Calculated properties

r2SCAN on HSE06 geometries predicts that a Sc_{Hf}-C_{O} pair in monoclinic hafnium dioxide (charge 0, spin 1/2, on the O site with 3 Hf at a mean 2.08 Å, about C1 symmetry, nucleus: Hf with 6 O at 2.01 to 2.29 Å and 1 C at 2.49 Å, 2.49 Å from the atom with the most spin) (remark: the isotropic part lacks core polarization) has a ¹⁷⁷Hf Fermi contact hyperfine interaction of 78.5 MHz and an axial part (A∥ − A_iso)/2 of the ¹⁷⁷Hf hyperfine tensor of 6.44 MHz.
HSE06 gives an Al_{Si}-Al_{Si} pair in HfSiO₄ (hafnium orthosilicate) (I4₁/amd) (charge -1, spin 1/2, about Cs symmetry, nucleus: Hf with 8 O at 2.07 to 2.32 Å, 2.19 Å from the atom with the most spin) (remark: this charge is never the stable one; the isotropic part lacks core polarization) a ¹⁷⁷Hf Fermi contact hyperfine interaction of -15.4 MHz and an axial part (A∥ − A_iso)/2 of the ¹⁷⁷Hf hyperfine tensor of -0.75 MHz.
DD-PBE0 on HSE06 geometries predicts that an Oᵢ-W_{Hf} pair in HfZrO₄ (HZO) (Pc) (polar orthorhombic phase, Hf and Zr in alternate (001) planes, charge -2, spin 1, about C1 symmetry, nucleus: Hf with 7 O at 2.04 to 2.25 Å, 3.59 Å from the atom with the most spin) (remark: hardly checked against measurements for such a metal; the isotropic part lacks core polarization) has a ¹⁷⁷Hf Fermi contact hyperfine interaction of 6.87 MHz and an axial part (A∥ − A_iso)/2 of the ¹⁷⁷Hf hyperfine tensor of 0.39 MHz.